Measurements on WFeO4 (P2/c) find a formation enthalpy of -274.1 kcal/mol (ferberite). WFeO4 (P2/c) was studied in r²SCAN, where its formation energy equals -1.99 eV/atom.
Within r²SCAN+U, with HSE06's ε∞, TiMnGeO5 (P-1) is found to have a static dielectric constant of 68.1.
Ti3MgN4 (Pm-3m) was studied in r²SCAN, from the optical spectrum, where its plasma energy of the free electrons equals 5.62 eV.
Within Boltzmann equation in PET-MAD, on a structure that the potential relaxed and DFT didn't, CuBO2 (I-42d) (temperature: 300, grain: 20) is found to have a share of the lattice thermal conductivity that is tunnelling between modes at 300 K by the Boltzmann equation in a learned potential of 5.81 %, a share of the heat-carrying phonons' scattering that is by four-phonon collisions at 300 K by the Boltzmann equation in a learned potential of 18.4 %, a free path beyond which half of the heat is carried at 300 K by the Boltzmann equation in a learned potential of 60.7 nm, a lattice thermal conductivity along a at 300 K by the Boltzmann equation in a learned potential of 8.83 W/(m K), a lattice thermal conductivity along b at 300 K by the Boltzmann equation in a learned potential of 8.83 W/(m K) and a lattice thermal conductivity along c at 300 K by the Boltzmann equation in a learned potential of 9.90 W/(m K).
TaHf3Sc8N12 (C2/m) was studied in r²SCAN, where its resistivity times mean free path equals 12.7 10⁻¹⁶ Ω m², its resistivity times mean free path, along the best axis equals 12.0 10⁻¹⁶ Ω m², its resistivity times mean free path, along the worst axis equals 13.8 10⁻¹⁶ Ω m² and its spin polarisation of the current, negative for the minority spin equals 0.00 %.
Within r²SCAN, NdLa2Te3 (P-62m) is found to have a least plasma energy over polarisations of 1.77 eV, a ratio of the second-greatest to the greatest of the three principal plasma energies of 0.90, a share of sunlight that a flat surface absorbs of 69 %, a transmittance of daylight through a film 10 nm thick of 65 %, a plasmonic quality −ε1/ε2 at 633 nm of 0.00 and a reflectance at 633 nm of 25 %.
Pt2CuCaO6 (Cmmm) was studied in r²SCAN, where its largest atomic moment equals 0.57 μB, its magnetisation equals 0.00 T and its lead of parallel spins over the best other order equals -8 meV per magnetic atom.
Within TASK, CaMg5Ta2O2N6 (Pc) is found to have a calculated band gap of 2.61 eV.
Within r²SCAN, NbO2 (P21/c) is found to have a mean linear thermal expansion at 300 K in the full quasi-harmonic approximation by r2SCAN of 3.5 10⁻⁶/K, a share of the positive part of the expansion at 300 K that modes with a negative Grüneisen parameter cancel, by r2SCAN of 13 % and a ratio of the lattice thermal conductivity to the linear expansion at 300 K in r2SCAN of 2.65 MW/m.
Within r²SCAN, the (001) surface of BaSr7Ga4Nb4O24 (P-4) is found to have a surface energy of 1.19 J/m2.
Cs2Hf2Ge3Ta2O16 (Cmm2) was studied in r²SCANh, where its calculated least direct gap equals 5.93 eV, its density equals 4.38 g/cm³ and its energy above competing phases equals 48 meV/atom.
In experiments on GeTe (R3m), the optical gap is 0.8 eV (crystalline, approximate absorption edge, probably Burstein-shifted above the true gap). Within HSE06 with spin-orbit coupling, alpha-GeTe (R3m) is found to have a calculated band gap of 0.61 eV.
Within Boltzmann equation in PET-MAD, on a structure that the potential relaxed and DFT didn't, IrPS (Pmn21) (temperature: 300) is found to have a mean lattice thermal conductivity at 300 K by the Boltzmann equation in a learned potential of 51.98 W/(m K), a lattice thermal conductivity in its best direction at 300 K by the Boltzmann equation in a learned potential of 62.72 W/(m K), a lattice thermal conductivity in its worst direction at 300 K by the Boltzmann equation in a learned potential of 41.81 W/(m K), a ratio of the best direction's lattice thermal conductivity to the worst's at 300 K by the Boltzmann equation in a learned potential of 1.50, a mean lattice thermal conductivity with one isotope of each element at 300 K by the Boltzmann equation in a learned potential of 52.86 W/(m K) and a mean width of the phonons, as a share of their frequency, at 300 K by the Boltzmann equation in a learned potential of 0.28 %.
Within r²SCAN, quasi-harmonic to first order, TiMn2Si (Fm-3m) is found to have a mean linear thermal expansion at 300 K by r2SCAN of 10.7 10⁻⁶/K, a mean linear thermal expansion from 300 to 1000 K by r2SCAN of 11.8 10⁻⁶/K, a mean Grüneisen parameter at 300 K by r2SCAN of 2.17 and a thermal pressure coefficient at 300 K by r2SCAN of 6.75 MPa/K.
GaBe2CuSe4 (I-4) was studied in r²SCAN+rVV10, where its magnetic moment equals 0.00 μB/atom.
Within r²SCAN's bands fitted to HSE06's (with spin-orbit coupling), ZnAg2GeTe4 (I-4) (temperature: 900, bands: hse06, carriers: holes, doping: 19) is found to have a band gap of the bands used, in HSE06 with spin-orbit coupling of 0.72 eV.